When LiBiBr4 [C2/m] is calculated with r2SCAN+rVV10, the single-layer ionisation potential is 7.27 eV, the 1L electron affinity is 4.38 eV, the monolayer thickness t (top to bottom atomic plane) is 3.37 Å, the interlayer spacing in the crystal is 6.33 Å and the distance of closest approach between atoms of different layers is 3.77 Å.
When the C-Mg pair (C_Si–Mg_Si) in alpha-quartz silica is calculated with DFT-HSE06 (remark: C_Si–Mg_Si(+2) can rearrange into a lower defect; the host may rearrange around C_Si–Mg_Si(+2); C_Si–Mg_Si can rearrange into a lower defect; the host may rearrange around Mg_Si(+1); a lower state of Mg_Si(+1) may be missing), the complex binding energy (isolated defects minus complex) for EF at the VBM is 1.28 eV.
We ran r2SCAN+U on the (001) surface of Ba3Fe2O6 [I4/mmm] (ending in O over Ba) and found that its site-projected magnetic moment of the outermost Fe atoms is 3.69 μ_B.
When the (001) surface plane of Y4PtGa3 [Imm2] (top layer Y, then Pt) is calculated with DFT-r2SCAN, the workfunction is 3.11 eV.
We ran DFT-r2SCAN on the (110) surface plane of Zr8Si [I4/mmm] (top layer Zr, then 2 Zr) and found that its workfunction is 3.99 eV.
When interstitial Ti in monoclinic ZrO2 [P21/c] is calculated with r2SCAN with HSE06 band edges, the PL band width W(300 K) for electron capture by the +4 state is 0.66 eV.
We ran DFT-r2SCAN on the (110) surface plane of Zr3Au2Al [Fd-3m] (top layer Zr2Au2Al, then Au and, on the other side, top layer Au, then 2 Zr) and found that its mean surface excess energy per unit area is 1.73 J m-2 and its azimuthally averaged mean surface stress (tensile > 0) is 1.6 N/m.
When the (210) surface plane of Ru4Al3B2 [P4/mmm] (top layer half a layer of Al, then Ru) is calculated with DFT-r2SCAN, the workfunction is 4.17 eV.